Computed values

Stillinger-Weber (force field) run on Cd2Zn5Se7 [R3m] finished: lowest optical phonon at the zone centre (negative if imaginary) = 27.81 cm⁻¹
HSE run on Ba₂NiAg₃Si₂ [P3m1] finished: lowest optical phonon at the zone centre (negative if imaginary) = 36.39 cm⁻¹
GGA-PBEsol run on B2 CoFe, +3% biaxial strain in the (110) plane finished: net moment = 2.25 μB per atom [measured: unstrained CoFe (CuZn type, Pm-3m): saturation moment per atom = 2.35 μB (0 K, ordered state)]
r²SCAN run on MgCdCo2Ni2In2 [P-4m2], at 8 GPa (remark: doubtful) finished: volume = 14.0 Å³ per atom
r²SCAN run on Sr₂AuSbO₆ [C2/m] (remark: doubtful: two programs disagree under PBEsol) finished: hole mass (harmonic mean over directions) = 3.069 m_e
AM05 run on Li5HCl4 [I4/mmm], +2% uniaxial strain along [110] finished: volume = 16.1 Å³ per atom
GGA-PBEsol run on Zn₃S₂Se [P6₃mc], at 4 GPa finished: lattice constant a = 3.783 Å, lattice constant c = 18.69 Å, density = 4.862 g/cm³, mean distance to the nearest neighbour = 2.302 Å, shortest distance from S to its first shell of neighbours = 2.279 Å, longest distance from S to its first shell of neighbours = 2.304 Å
GGA-PBEsol run on thallium arsenic selenide (Tl₃AsSe₃) [R3m], +2.25% uniaxial strain along [1-100] finished: calculated band gap = 0.35 eV [measured: unstrained Tl3AsSe3 (R3m): band gap = 1.3 eV]